DFT results

Crystal; Space group; Method; Cell volume per atom [Å3/atom]
CdTiSiO5; No. 15; r²SCAN; 11.4
Sr2Si2O5(OH)2·H2O; No. 43; r²SCAN; 11.4
CsRbOsO4; No. 82; r²SCAN+rVV10; 25.9
Zr5PtGa2; No. 140; r²SCAN; 20.1
trimanganese carbide (Mn3C); No. 182; r²SCAN; 11.7
La2FePtO6; No. 2; r²SCAN+U; 12.7
Y3Mg3CuAuZn; No. 174; r²SCAN; 22.2
Pd12Pt3Au; No. 123; r²SCAN; 15.2
ZnAl3; No. 166; r²SCAN; 15.6
TiV2Re3; No. 123; r²SCAN; 14.2
AcCH; No. 12; r²SCAN; 18.3
ScZrZn4; F-43m; r²SCAN; 16.6
Cs3CrH6; No. 225; r²SCAN; 19.7
C12H15Br3; No. 2; r²SCAN+rVV10; 10.4
Pd4Cu2Zn; No. 1; r²SCAN; 13.9
Ca2YPt; No. 38; r²SCAN; 32.3